First-principles data

cleavage of the Cd–S bond by HF in water for the Cd(OH)(H2O)2-SH cluster model of CdS, extra explicit waters: 3, etchant: 1 M, path: new group binds to the metal first
functional: PBE0-D3(BJ)/SMD//B3LYP-D4
remark: this method missed its lab check; the metal has fewer neighbors than in many solids, so may react far more easily than its film; the metal may hold too few waters; ωB97M-V's barriers on metals are below measured ones
Gibbs energy barrier at 25 °C (largest rise from the reactants or any minimum reached first): 68.4 kJ/mol
log10 of the Eyring rate per bond in s⁻¹ (25 °C, 1 mol/L of etchant): 0.8

amorphous phase of In-Ga-Zn-O with 1:4:1 cation stoichiometry, O atom (bonded to 2 Ga and 1 Zn at 1.84 to 1.96 Å), defect-free, melt-quenched sample 3
functional: r2SCAN
remark: such values missed their lab check; a learned potential made the glass
quadrupole coupling C_Q of ¹⁷O: 5.52 MHz
field-gradient asymmetry η: 0.60

HfO2/SiO2 (both amorphous) between (001)-oriented TiN electrodes with O added at an areal density of 1.7 nm⁻², Si atom (bonded to 3 O at 1.61 to 1.67 Å and 1 Si at 2.41 Å; 1.5 Å from the defect's centre; 4.2 Å into the amorphous SiO2 from the electrode's outer plane) at an O vacancy (4.1 Å into the amorphous SiO2 from the electrode's outer plane) in a stack
functional: r2SCAN ΔSCF
remark: atoms' shifts narrowly missed their lab check; one small model of the interface; the stack has a lower, rebuilt form; the frozen core made Si's shifts 12% too large in test molecules
core-level Si 2p binding-energy shift (relative to the same atom without the defect): -0.76 eV

4H-carborundum, sulfur-carbon pair (S_C–C_i), cubic-like C lattice site (k), N↑ − N↓ = 1 at charge +3 and 0 at charge +2 (moments in μB), local-minimum but not lowest-energy structure at charge +2
functional: HSE06 + one-dimensional multiphonon theory
remark: the pair isn't bound at some charges; the repulsion is overstated; such values missed their lab check badly, and real capture can be far faster
direct multiphonon capture cross-section at 300 K (hole capture at charge +2): 4.2e-20 cm²
direct multiphonon capture cross-section at 150 K (hole capture at charge +2): 1.8e-21 cm²
direct multiphonon capture cross-section at 450 K (hole capture at charge +2): 1.7e-19 cm²
direct multiphonon capture coefficient at 300 K (hole capture at charge +2): 3.8e-13 cm³/s
activation energy of the capture cross-section near 300 K (hole capture at charge +2): 0.10 eV